Crystal, Space group, System, Method, Result
ordered Hf0.5Ti0.5Si, #11, "+2% uniaxial strain along [010], other dimensions held", DFT (PBE), DOS within ~0.2 eV of EF 0.276 states/eV per atom; E_strain 4.778 meV atom⁻¹; stress along the uniaxial loading direction (positive for tension) 4.755 GPa
Au4In3Sn, #25, -3.6% uniaxial strain along [001], r2SCAN+rVV10, DOS within ~0.2 eV of EF 0.296 states/eV per atom; stress along the uniaxial loading direction (positive for tension) -2.248 GPa
TaNbS2Se2, -, "ultrathin sheet, +0.8% biaxial strain in its plane", r2SCAN meta-GGA, DOS within ~0.2 eV of EF 0.485 states/eV per atom
BaSrCuO3, #44, -2.25% biaxial strain in the (001) plane, r2SCAN+D4, DOS within ~0.2 eV of EF 0.117 states/eV per atom